Q: What does r2SCAN ΔSCF on HSE06 geometries give for an O atom (bonded to 2 Si at 1.63 to 1.64 Å with an angle of 132°; 2.5 Å from the defect's centre; 2.8 Å into the amorphous SiO2 from the interface) at an O vacancy (charge 0; 2.7 Å into the amorphous SiO2 from the interface) in a stack of SiO$_{2}$ on Si$_{0.75}$Ge$_{0.25}$(001) biaxially strained to the Si lattice constant (remark: atoms' shifts narrowly missed their lab check; one small model of the interface; the alloy is an ordered stand-in)?
A: The core-level O 1s binding-energy shift (relative to the same atom without the defect) is -0.31 eV.

Task: estimate the HSE06 result for the nitrogen–carbon complex (N$_{O}$–C$_{O}$) in m-hafnium dioxide (ground-state structure at each charge state q) (remark: not checked against measurements).
Answer: transition level above valence band (+3/+2) 2.86 eV, pressure coefficient of the transition level's height above the valence band (+3/+2) -16 meV/GPa and pressure coefficient of the transition level's depth below the conduction band (+3/+2) 17 meV/GPa

Task: estimate the r2SCAN on HSE06 geometries result for the vacancy–vacancy complex (Va$_{Ti}$–Va$_{O}$) in rutile (titania) (charge -1, spin 1/2, about C1 symmetry, nucleus: Ti with 6 O at 1.88 to 2.01 Å, 2.01 Å from the atom with the most spin) (remark: this charge is never the stable one).
Answer: quadrupole coupling eQVzz/h of ⁴⁷Ti 17.5 MHz and net spin on the atom (in its Voronoi cell) -0.032 electrons

Task: estimate the LDA result for a rutile TiO$_{2}$/ZrO$_{2}$ (110) superlattice (sublayers of 2 and 1 cation planes, stress-free P$\bar{1}$ structure, axes as in undistorted rutile, ordered a ≤ b) (remark: the same calculation in r2SCAN+rVV10 missed its lab check; the rutile cell can't hold a distortion that may lower it; undoped rutile TiO2 comes out much too soft).
Answer: soft-mode frequency along a 139 cm-1, soft-mode frequency along b 139 cm-1, soft-mode frequency along c 70 cm-1, soft-mode share of the ionic permittivity along a 0.51, soft-mode share of the ionic permittivity along b 0.56 and soft-mode share of the ionic permittivity along c 0.15